First-principles data

At the mBJ level, HfSiN2O (Cm, No. 8) shows a hole mass (harmonic mean over directions) of 3.040 m_e. According to PBE, NaCuHBr2 (Pmmm, No. 47) (at p = 5 GPa) has a density of states within about 0.2 eV of the Fermi level of 0.268 states/eV per atom. At the PBE level, cotunnite-type ZrO2 (Pnma) shows a density of 6.603 g/cm³, a mean distance to the nearest neighbour of 2.164 Å, a lattice constant a of 5.603 Å, a lattice constant b of 3.376 Å, a lattice constant c of 6.553 Å and a shortest distance from Zr to another atom of 2.162 Å. When ZrO2 (monoclinic, P21/c) is measured, the density is 5.7 g/cm³. According to EAM (force field), D022 TiAl3 (I4/mmm, No. 139) (under uniaxial strain of -1.6% in the [110] direction) (remark: doubtful: it relaxed to a cell whose proportions differ from the given one's by over 8%) has a volume of 17.0 Å³/atom. According to revTPSS, AgLiTa2S6 (Cmmm) (at 6 GPa) has a calculated band gap of 0.00 eV. At the LAK level, ReMoS4 (R3m, No. 160) (remark: doubtful: it includes the strain energy of another functional's geometry) shows a formation energy of -0.59 eV/atom. At the WC level, ordered Ta0.5Nb0.5P2 (Cm, No. 8) (under uniaxial strain of +2.4% in the [100] direction) shows a volume of 16.0 Å³/atom. At the PBE0@PBE level, Ga2AlAsSb2 (Imm2, No. 44) ((001)-plane biaxial strain: -3%) shows a calculated smallest direct gap of 1.597 eV.